Calculated properties

Crystal  System  Method  Bond length from In to the ligand's sulfuryl O [Å]  Minimum In–O(H2O) bond distance [angstrom]  Largest In–Ow bond distance [angstrom]
[In(SO4)(H2O)5]+ in aqueous media  octahedral, singlet, ligand bound by 1 sulfuryl O; ligand, in any protonation state: sulfate  B3LYP-D4/C-PCM with no outer waters  2.134  2.201  2.214